DFT results

r²SCAN gives B<sub>2</sub>AsP (P-4m2, no. 115) (2/2 SL) an electron effective mass of 0.32 electron masses. PBEsol predicts that L12 Pt<sub>3</sub>Ga (Pm-3m, no. 221) has a density of states within about 0.4 eV of the Fermi level of 0.573 states/eV per atom.